DFT results

the gas-phase dissociation CFClI⁻ → CClI⁻ + F / ωB97M-V//ωB97X-D3(BJ) (remark: not checked against measurements) / ΔE_diss(0 K) 4.68 eV
SiCl2(a) → SiCl(a) + Cl(a) on the (110) face of CsCl-prototype RuSi terminated by both Ru and Si / r2SCAN+rVV10//rev-vdW-DF2 (remark: the same calculation in rev-vdW-DF2 missed its lab check) / intrinsic activation energy of the surface step, from the adsorbed reactant 0.59 eV / ETS relative to the gas-phase reactant -2.29 eV
an adatom of Ni on free-standing monolayer 2H-WS2 / rev-vdW-DF2 (remark: not checked against measurements) / E_form (neutral, fcc Ni reference) 1.70 eV
Si-terminated HfSi(210) (unit cell with b < c < a) with an adsorbed layer of CH, 1.07 nm² cell / r2SCAN+rVV10//rev-vdW-DF2 (remark: not checked against measurements) / average formation energy per adsorbate with respect to CH4 and H2 gases, 0.9 adsorbates/nm² 1.15 eV / average formation energy per adsorbate with respect to CH4 and H2 gases, 3.7 adsorbates/nm² 1.20 eV / average formation energy per adsorbate with respect to CH4 and H2 gases, 5.6 adsorbates/nm² 1.31 eV / average formation energy per adsorbate with respect to CH4 and H2 gases, 7.5 adsorbates/nm² 1.37 eV / average formation energy per adsorbate with respect to CH4 and H2 gases, 8.4 adsorbates/nm² 1.45 eV / average formation energy per adsorbate with respect to CH4 and H2 gases, 9.4 adsorbates/nm² 1.54 eV
a shorted capacitor of tetragonal (P4mm) BaTiO3 (001) between Ru-ended RuAl(001) electrodes, 16 cation planes thick, ending in TiO2 below and BaO above, CsCl-type RuAl strained to fit the film, abrupt single-domain model, polarized toward the top interface, at the interface that the polarization points toward / r2SCAN+rVV10 (remark: not checked against measurements; the electrode is strained by up to 5.9%) / area-normalised count of contacts from film oxygen to electrode ruthenium 6.4 per nm² / smallest interatomic separation between film-side O and electrode-side Ru 2.34 Å / average O–Ru contact length (O in the film, Ru in the electrode) 2.34 Å / area-normalised count of contacts from film barium to electrode ruthenium 31.8 per nm² / smallest interatomic separation between film-side Ba and electrode-side Ru 2.68 Å / average Ba–Ru contact length (Ba in the film, Ru in the electrode) 3.48 Å
MoCl5 adsorbed on Si-terminated Mo3Si(110) precovered with 5.2 I per nm², 1.35 nm² cell / rev-vdW-DF2 (remark: an adsorbed state may be short-lived) / nearest surface Si distance from adsorbate Cl 2.28 Å / nearest surface Mo distance from adsorbate Cl 2.46 Å / max. Mo-Cl bond length (adsorbate) 2.48 Å
A-type La2O3, Al at the La position (Al_La), charge +1, spin 1/2, about Cs symmetry, nucleus: Al with 4 O at 1.80 to 1.81 Å, part of the defect, 3.39 Å from the atom with the most spin / PBEsol on HSE06 geometries / ²⁷Al quadrupolar coupling constant 7.92 MHz / Voronoi spin population of the atom -0.002 electrons
aqueous Si-N acid hydrolysis of Si(NH2)2(OH)-N(SiH3)2 (SiN cluster model) with H3O⁺, 3 further explicit waters, etchant at 1 mol/L, associative path / ωB97M-V/SMD//B3LYP-D4 (remark: this method missed its lab check; probably overstates the barrier, as another protonated group would leave first; ωB97M-V's Si-N barriers are far below those from measured etch rates) / Gibbs free energy barrier at 25 °C (largest rise from the reactants or any preceding minimum) 73.5 kJ/mol / log10 k (Eyring, per bond, k in s⁻¹, 25 °C, 1 M etchant) -0.1
surface reaction CH3N(CH3)CH2C(CH3)O_ads → CH3N(CH3)CH2C(CH2)O_ads + H_ads on single-crystal Cu(111) / optB88-vdW//rev-vdW-DF2 (remark: the same calculation in rev-vdW-DF2 missed its lab check) / intrinsic activation energy of the surface step, from the adsorbed reactant 0.97 eV / ETS relative to the gas-phase reactant -0.03 eV
β-Si3N4(0001) with 6.0 NH2 and 6.0 NH per nm², reaction N-H* + N-SiCl3* → (N)2SiCl2* + HCl (later ligand exchange; following N-H* + SiCl4 → N-SiCl3* + HCl; the grafted Si is bonded to one NH of the surface), 1.50 nm² cell / transition-state theory on RPBE//r2SCAN+rVV10 (remark: r2SCAN+rVV10 missed its lab check on barriers) / log10 of the rate constant in s⁻¹ at 100 °C -21.1 / log10 of the rate constant in s⁻¹ at 200 °C -14.1 / log10 of the rate constant in s⁻¹ at 300 °C -9.6 / log10 of the rate constant in s⁻¹ at 400 °C -6.4
fcc aluminum (111) surface with one adsorbed tantalum atom per cell, 111 Å² surface cell / LAK + Boltzmann transport (remark: the same calculation in r2SCAN missed its lab check) / drift-momentum loss fraction 1 − p on electron scattering (specular = 0) 0.826 / resistivity increase due to surface scattering times film thickness, per surface, for thick films 7.98 μΩ cm nm / diffuse scattering cross section per defect 38.5 Å² / ρt (defective) − ρt (clean), scaled to an areal defect density of 1 nm⁻² 3.72 μΩ cm nm
OH-terminated amorphous SiO2 (4.1 OH nm⁻²), band of the antisymmetric Si-O stretch of O bonded to two Si (one mode per cell) at the reacting site after the step O-H* + SiMe3(OEt) → O-SiMe3* + EtOH, 1.5 nm² cell / rev-vdW-DF2 (remark: such values missed their lab check in r2SCAN+rVV10; one small patch, and a learned potential made the glass; the product may have lower forms) / harmonic normal-mode frequency 1011 cm-1
the gas-phase dissociation PF3 → PF2 + F / CCSD(T)//ωB97X-D3(BJ) (remark: not checked against measurements) / bond dissociation energy at 0 K 5.65 eV
rutile GeO2 (P42/mnm), F on O's site, charge +1, no free-carrier scattering, 1e20 defects/cm³, averaged over directions / PBEsol (partly with r2SCAN force constants) + T-matrix and Boltzmann transport (remark: the same calculation in r2SCAN missed its lab check on dopants that give free carriers; the defect's scattering is probably a little low) / LTC at 300 K with the defect modelled solely by changes in interatomic force constants 41.2 W/m·K
a-HfO2 with a surface OH coverage of 6.7 per nm², MoCl5 adsorbed on a full inhibitor layer of butanethiol (bound by BuSH + OH* → C4H9S* + H2O; 3.3 per nm²), 1.19 nm² cell / HSE06-D3(BJ)//r2SCAN+rVV10 (remark: not checked against measurements; includes a rearrangement of the surface; one patch of a glass that a learned potential made) / adsorption energy of the intact molecule, negative when bound -1.73 eV
clean tungsten (110) surface, reaction Hthd → C11H19O2* + H* (in which further bonds part too; Hthd = 2,2,6,6-tetramethyl-3,5-heptanedione (enol)), 1.48 nm² cell / r2SCAN+rVV10 (remark: this method missed its lab check on barriers) / activation energy from the adsorbed state 0.62 eV / transition-state energy relative to the separated reactants -2.53 eV
splitting of surface-bound Zn(C2H5)(acac) into Zn(C2H5)* and acac* at Ni(111), acac: acetylacetonate / harmonic transition-state theory on rev-vdW-DF2 (remark: this method missed its lab check on barriers; no saddle was found on the path) / base-10 logarithm of the forward reaction rate constant in s⁻¹ at 200 °C 12.8 / base-10 logarithm of the forward reaction rate constant in s⁻¹ at 300 °C 13.0 / base-10 logarithm of the forward reaction rate constant in s⁻¹ at 400 °C 13.1 / log10 kb (s⁻¹ per site, unit coverages) at 300 °C 11.8 / log10 of the reactive sticking coefficient at 300 °C 0.0
Hf0.5Zr0.5O2 (Pca2₁) doped with Ge at 6.25% of the cation sublattice, (111) film at 0% biaxial strain, one quasi-random Hf15Zr15Ge2O64 cell, uniform polarization reversal with the polar and spacer layers swapping roles / LDA (remark: not checked against measurements) / E_reversed − E_initial (dopants fixed in place) 0.1 meV per formula unit / Psp (half the switching charge along c) 49.0 μC/cm²
amorphous In-Ga oxide (In:Ga = 3:1), In atom (bonded to 5 O; 3.95 Å from the defect) at an O vacancy (charge 0; the missing O was bonded to 3 In; nearest metals In at 1.7 Å, In at 2.0 Å, In at 2.1 Å, In at 3.7 Å and In at 3.7 Å) / HSE06 on r2SCAN geometries (remark: such values missed their lab check, which had only other elements; a learned potential made the glass; the structure isn't a minimum in HSE06; it may ionize in a larger cell) / C_Q(¹¹⁵In) 191 MHz
an extra F atom in amorphous Ti35Si22N43, in one cell, at the highest saddle of the easiest endless path, with nearby atoms Si 1.76, Ti 1.98, N 2.30 Å away, without zero-point energy / RPBE on rescaled r2SCAN geometries (remark: not checked against measurements; the glass itself settled at a site, which makes this unsure; for H in metallic glasses such barriers are mostly above the measured ones; a learned potential made the glass) / diffusion barrier 2.02 eV
silicon nitride wet-etch step in which water, aided by NH3, cleaves the Si-N bond of the model cluster SiF3-NHSiH3 in aqueous solution, 3 further explicit waters, etchant at 1 mol/L, an alternative to the lowest path found, associative path / ωB97M-V/C-PCM//B3LYP-D4 (remark: this method missed its lab check; the vibrations don't confirm a saddle; ωB97M-V's Si-N barriers are far below those from measured etch rates) / Gibbs free energy barrier at 25 °C (largest rise from the reactants or any preceding minimum) 31.2 kJ/mol
bare CoSi2(111) slab whose topmost trilayer is Si–Co–Si, surface Si atom (bonded to 3 Co and 3 Si, and to N of the adsorbate; 0.1 Å below the adsorbate-free surface's top heavy atom) beside intact adsorbed NH2, coverage 0.91 per nm² / PBEsol ΔSCF on r2SCAN+rVV10 geometries (remark: its lab check passed, but had no case like this) / Si 2p3/2 binding energy (referenced to the Fermi level, calibrated to one measured line) 99.64 eV / Si 2p3/2 CLS relative to the substrate component 0.06 eV
C–Na pair (neutral atoms, isolated), lowest electronic state found, relative to the separate atoms / scalar-relativistic r2SCAN (remark: not checked against measurements) / energy relative to the separated atoms at R = 1.3 Å 6.446 eV / energy relative to the separated atoms at R = 1.4 Å 4.193 eV / energy relative to the separated atoms at R = 1.5 Å 2.117 eV / energy relative to the separated atoms at R = 1.6 Å 0.584 eV / energy relative to the separated atoms at R = 1.8 Å -1.227 eV / energy relative to the separated atoms at R = 2 Å -1.985 eV
As-site-doped GaAs (F-43m) with 8.1×10²⁰ Se atoms per cm³ (3.7% of that sublattice), periodic array of neutral dopants, at the undoped r2SCAN lattice, no spin-orbit coupling / r2SCAN (remark: the same calculation in HSE06 missed its lab check; the sampled k-points may miss some valleys) / upward shift of the absorption onset energy (pristine host, same electron density, uniform neutralising background) 0.814 eV / electron optical effective mass (undoped host, same electron concentration, jellium background) 0.204 m₀ / unscreened Drude plasma energy with the dopants replaced by jellium at the same free-electron density 2.35 eV
non-crystalline In–Ga–Zn oxide with [In]:[Ga]:[Zn] = 1:4:1, Zn atom (bonded to 4 O; to 5 O without the defect; 2.81 Å from the defect) at interstitial H (charge -1; as H on metal; nearest metals In at 1.9 Å, In at 2.0 Å, Zn at 2.8 Å, In at 2.9 Å and Ga at 3.2 Å) / LAK on r2SCAN geometries (remark: such values missed their lab check; a learned potential made the glass; usually not the lowest form at this charge) / ⁶⁷Zn NMR quadrupolar coupling parameter C_Q 24.1 MHz
thermal ALD of Ni2Si on Ni-terminated δ-Ni2Si(100) (axes b < a < c) from Ni(PF3)4, then SiH4, then H2, doses: 10 Pa for 2 s then 100 Pa for 10 s then 100 Pa for 10 s, with 5 s purges / a mean-field microkinetic model on optB88-vdW//rev-vdW-DF2 (worse than guessing on published processes) (remark: this model missed its lab check; growth from the precursor alone may be false; saturation is unsure, as dense layers rebuild the surface; self-limited growth, off the film's composition; growth that counts as self-limited may still rise with the dose) / net GPC (Ni, 400 °C) 1.0 atoms/nm² / net GPC (Si, 400 °C) 2.0 atoms/nm²
wurtzite GaN containing 16.7 at.% antimony relative to total cations, stress-free, one quasi-random Ga40Sb8N48 cell, single domain / LDA (remark: not checked against measurements; the gap is narrow, which makes responses unsure) / piezoelectric stress coefficient e33 0.16 C/m2 / piezoelectric stress coefficient e31 -0.11 C/m2 / piezoelectric stress coefficient e15 -0.30 C/m2 / e31,f -0.16 C/m2
amorphous InGaZnO4 with a low mass density of 4.75 g cm⁻³, In atom (bonded to 4 O; to 5 O without the defect; 2.37 Å from the defect) at an O vacancy holding one H (charge +1; as H on metal; the missing O was bonded to 2 In and 1 Ga; nearest metals Ga at 1.7 Å, In at 2.0 Å, In at 2.4 Å, Ga at 3.3 Å and Zn at 3.8 Å) / LAK on r2SCAN geometries (remark: such values missed their lab check, which had only other elements; a learned potential made the glass) / C_Q(¹¹⁵In) -407 MHz
alpha-AlF3(11-20), reaction Al* + 3 F* + 2 Hhfac(g) → Al vacancy + AlF(hfac)2(g) + 2 HF(g) at a top Al atom (originally bonded to 5 F), 1.39 nm² cell / RPBE//r2SCAN+rVV10 (remark: r2SCAN+rVV10 missed its lab check on which materials etch) / ΔE_overall per atom removed 1.77 eV
acetic acid adsorbed on hydroxylated bixbyite In2O3(111), with 3.4 bridging OH per nm², coverage 0.56 per nm², reacted: split into C2H3O2 (on In) and H (on O), 1 O-H bond opened / HSE06-D3//r2SCAN+rVV10 (remark: not checked against measurements; other products may be lower) / reactive adsorption energy from the gas (negative if exothermic) -1.87 eV
gas-phase reaction Y(OEt)3 + NH3 → Y(NH2)(OEt)2 + EtOH / transition-state theory on r2SCAN-D4//PBE0-D3(BJ) (remark: not checked against measurements; the saddle lies below the separated products; the reactants first form a complex; the barrier from the reactants' complex may be much higher) / log10 of the pseudo-first-order rate constant in s⁻¹ at 100 Pa of co-reactant and 200 °C -1.0 / log10 of the pseudo-first-order rate constant in s⁻¹ at 100 Pa of co-reactant and 300 °C 0.6 / log10 of the pseudo-first-order rate constant in s⁻¹ at 100 Pa of co-reactant and 400 °C 1.7
bare TiN(100) surface, surface Ti atom (bonded to 5 N, and to N of the adsorbate; 0.1 Å below the adsorbate-free surface's top heavy atom; one of 2 alike) beside intact adsorbed SiMe2(NMe2)2, coverage 0.86 per nm² / r2SCAN on r2SCAN+rVV10 geometries / Q_Bader of Ti (ground state) 1.85 e